1. IrSn₂ on top of Ge(110): r²SCAN with HSE06 band edges (remark: this method failed its lab check) Schottky barrier to the conduction band 0.63 eV, Schottky barrier to the valence band 0.02 eV
2. ScRh₃ on top of CdSe(0001): r²SCAN with HSE06 band edges (remark: this method failed its lab check) Schottky barrier to the conduction band -0.40 eV, Schottky barrier to the valence band 1.81 eV
3. Pnma TiSi(210) on Pnma Ca2Sn(100): r²SCAN+rVV10 with HSE06 band edges (remark: this method failed a lab check: a barrier's change between two metals on one substrate) Schottky barrier to the conduction band 0.43 eV, Schottky barrier to the valence band -0.05 eV
4. Nb₄N₅ on top of diamond(111): r²SCAN with HSE06 band edges (remark: this method failed its lab check) Schottky barrier to the conduction band 4.14 eV, Schottky barrier to the valence band 1.16 eV